Computed values

CdPdSr₂ [P4/mmm, tetragonal] | PET-MAD-S 1.6 (machine-learned potential) | G_Hill 16.62 GPa | VRH Young's modulus 43.28 GPa | elastic stiffness c11 59.91 GPa | elastic stiffness c12 25.16 GPa | elastic stiffness c13 27.31 GPa | elastic stiffness c33 49.82 GPa
AlCuMg₂Te₄ [I-42m, tetragonal] | MACE-MPA-0 (machine-learned potential) | elastic stiffness c44 21.51 GPa | Poisson's ratio νH in the Hill approximation 0.338 | aggregate compressional wave velocity VP 3.855 km s⁻¹ | vt (polycrystal) 1.905 km s⁻¹ | Debye temperature derived from elastic moduli 202.1 K
Ga4P3As [I-42m], on the lattice of Ga4P3Sb | r²SCAN | 50th-percentile optical transition energy 4.477 eV
Ti2Ni4CdGa [P4/mmm], on the lattice of Ti2Ni4InGa | PBEsol | frequency of the lowest Γ-point optical mode (negative values denote imaginary frequencies) 76.37 cm-1